{"compound": "Mo₄SeTe₇", "space_group": "Pm", "system": "neutral V_Te (site 7 of 7), 24-atom supercell", "method": "rev-vdW-DF2", "average outward breathing displacement of the defect's nearest neighbours [Å]": -0.076, "maximum atomic displacement in the host lattice [Å]": 0.091}
{"compound": "Ta₂Si (ditantalum silicide)", "space_group": "I4/mcm", "system": "neutral V_Ta, 24-atom supercell", "method": "GGA-PBE", "average outward breathing displacement of the defect's nearest neighbours [Å]": -0.022, "maximum atomic displacement in the host lattice [Å]": 0.177}
{"compound": "BiSb₃SeTe₅", "space_group": "Cm", "system": "neutral Te_Sb (site 2 of 3), 30-atom supercell", "method": "PBE+D3(BJ)", "average outward breathing displacement of the defect's nearest neighbours [Å]": 0.027, "maximum atomic displacement in the host lattice [Å]": 0.161}
{"compound": "ZrHf₄C₅", "space_group": "C2/m", "system": "neutral V_Hf (site 2 of 2), 30-atom supercell", "method": "r2SCAN meta-GGA", "average outward breathing displacement of the defect's nearest neighbours [Å]": 0.117, "maximum atomic displacement in the host lattice [Å]": 0.140}
{"compound": "ZnCd₂MgS₄", "space_group": "P3m1", "system": "neutral V_S (next to 3 Cd and 1 Zn), 32-atom supercell", "method": "r2SCAN meta-GGA", "average outward breathing displacement of the defect's nearest neighbours [Å]": -0.239, "maximum atomic displacement in the host lattice [Å]": 0.487}
{"compound": "NbTa₂C₃", "space_group": "I4/mmm", "system": "neutral V_Nb, 30-atom supercell", "method": "GGA-PBEsol", "average outward breathing displacement of the defect's nearest neighbours [Å]": 0.023, "maximum atomic displacement in the host lattice [Å]": 0.115}
{"compound": "Mo₄Ti₃ZrSi₈", "space_group": "C2", "system": "neutral Ti_Mo (next to 6 Si), 32-atom supercell", "method": "GGA-PBEsol", "average outward breathing displacement of the defect's nearest neighbours [Å]": 0.051, "maximum atomic displacement in the host lattice [Å]": 0.081}
{"compound": "HfTiO4", "space_group": "P-421m", "system": "neutral Hf vacancy, 24-atom cell", "method": "GGA-PBEsol", "average outward breathing displacement of the defect's nearest neighbours [Å]": 0.182, "maximum atomic displacement in the host lattice [Å]": 0.511}